gas-phase reaction Cu(dmap)2 → Cu(CH3N(CH2)CH2CH(CH3)O) + Hdmap, Hdmap: 1-dimethylamino-2-propanol, dmap: 1-dimethylamino-2-propoxide | optB88-vdW//PBE0-D3(BJ) (remark: the same calculation in ωB97M-V missed its lab check on main-group barriers; the saddle lies below the separated products) | ΔH‡(298 K), single step 167.6 kJ mol⁻¹
single gas-phase pair of neutral Al and S atoms, pair energy minus the sum of the isolated-atom energies, lowest state found | scalar-relativistic r2SCAN (remark: not checked against measurements) | E_int at R = 0.125 Å 10564.1 eV | E_int at R = 0.15 Å 7755.4 eV | E_int at R = 0.2 Å 4521.8 eV | E_int at R = 0.25 Å 2840.9 eV | E_int at R = 0.3 Å 1906.0 eV | E_int at R = 0.35 Å 1356.6 eV
adsorbate-free Si(001)-2×1 with one C atom on the nearest crystallographically similar top site not bonded to the site, reaction SiH4(g) → SiH3* + H* (dissociative adsorption) at the two atoms of one dimer (bare Si and bare Si), slab model with a 2.36 nm² lateral cell | HSE06-D3(BJ)//r2SCAN+rVV10 (remark: not checked against measurements) | E_ads of the unreacted molecule (negative = bound) -0.46 eV | product energy referenced to the separated reactants -2.35 eV
reaction NH3* + O* → NH2* + OH* on Ni/Si-terminated NiSi(010) (axes b < a < c) | harmonic transition-state theory on RPBE//rev-vdW-DF2 | log10 of the forward rate constant in s⁻¹ at 200 °C, per site at unit coverages 7.4 | log10 of the forward rate constant in s⁻¹ at 300 °C, per site at unit coverages 8.2 | log10 of the forward rate constant in s⁻¹ at 400 °C, per site at unit coverages 8.8 | log10 of the reverse reaction rate per site in s⁻¹ at unit coverages and 300 °C 9.2
parallel bilayer of WSi2N4 on MoSi2N4 in AbBcBbA BcCaCcB stacking, sites labeled bottom to top, uppercase for anions and lowercase for cations, strained to the same lattice parameter | optB86b-vdW (remark: not checked against measurements) | potential step ΔV (upper minus lower vacuum) 140.7 mV | interlayer C-mode frequency (rigid-layer approximation) 16.4 cm-1 | wavenumber of the rigid-layer breathing mode 30.3 cm-1
bare (001)-oriented C54 TiSi2 compared to amorphous HfO2 having 6.7 OH sites per square nanometer, initial uptake of tetrakis(dimethylamido)hafnium with no inhibitor, precursor partial pressure 10 Pa | transition-state theory on optB88-vdW//r2SCAN+rVV10 (no better than guessing on published processes) (remark: r2SCAN+rVV10 missed its lab check on sticking probabilities; first steps on ideal surfaces, not a film's selectivity; one patch of a glass that a learned potential made; the slab has a lower form; this approach missed its lab check on selectivity; uptake on TiSi2(001) may be too high) | log10 of the uptake rate ratio, TiSi2(001) versus HfO2, 150 °C 0.0 | log10 of the uptake rate ratio, TiSi2(001) versus HfO2, 250 °C 0.0 | log10 of the uptake rate ratio, TiSi2(001) versus HfO2, 350 °C 0.0
bare W(100), one impact of a neutral 25 eV He atom, incident along the normal, on a line that passes 0.42 Å from W at the top and 1.76 Å from W 1.5 Å below the top, slab at 0 K, at the moment of the greatest force on the projectile | r2SCAN molecular dynamics (remark: one trajectory, not a mean) | force acting on the projectile 98.3 eV/Å | distance from the impinging particle to its closest tungsten neighbor 1.02 Å | signed depth of the projectile from the uppermost host atom (positive downward) -0.88 Å | kinetic energy carried by the projectile 3.73 eV
Cu(100) with 3.9×10¹⁴ cm⁻² Cl adsorbed on the terrace, etch step *CuCl + *Cl → CuCl2(g) (the Cu is an adatom, and takes Cl from the terrace), periodic surface cell, 1.01 nm² in area | r2SCAN+rVV10 | Cu-Cl separation at the saddle point (bond formed in the reaction) 2.84 Å | Cu–Cl separation at the saddle point (shortest of 4 bonds broken in the reaction) 2.30 Å | Cu–Cl separation at the saddle point (longest of 4 bonds broken in the reaction) 3.08 Å | lower limit of the imaginary vibrational frequency at the transition state 96 cm-1
free-standing monolayer WS2 (2H) under 4% biaxial tension | dielectric-dependent range-separated hybrid r2SCAN | calculated energy gap 1.91 eV
single gas-phase pair of neutral Xe and Lu atoms, most stable electronic state found | scalar-relativistic r2SCAN | energy gap between the two lowest electronic configurations found at 1.5 Å 0.16 eV | energy gap between the two lowest electronic configurations found at 1.6 Å 0.35 eV | energy gap between the two lowest electronic configurations found at 1.8 Å 0.26 eV | energy gap between the two lowest electronic configurations found at 2 Å 0.08 eV | energy gap between the two lowest electronic configurations found at 2.2 Å 0.02 eV | energy gap between the two lowest electronic configurations found at 2.4 Å 0.09 eV
16-formula-unit anatase TiO2 cell containing 1 Be_Ti and 2 F_O, lowest-energy configuration found, zero stress, space group P1, axes of the ideal anatase cell with a ≤ b | DFT-LDA (remark: not checked against measurements; the cell is polar, so this may be a frozen ferroelectric's response; includes local shifts around the defects) | polarization P from ionic displacements and formal charges 4.0 μC/cm²
amorphous SiO2 with 4.1 OH per nm², C atom (in C3H9HfNO; bonded to 3 H and C) of the adsorbed product of the step (O)2Hf(NEtMe)2* + H2O → (O)2Hf(NEtMe)(OH)* + HNEtMe (earlier: Hf(NEtMe)4 binds at O-H and loses NEtMe as HNEtMe, then the grafted group loses NEtMe as HNEtMe to another O-H), coverage 0.69 per nm² | r2SCAN ΔSCF on r2SCAN+rVV10 geometries (remark: its lab check passed, but had no case like this; one small patch, and a learned potential made the glass; the surface is metastable, as it has a lower form; the product may have lower forms) | C 1s BE (vs. E_vac of the adsorbate-free surface, one-point calibration to experiment) 289.98 eV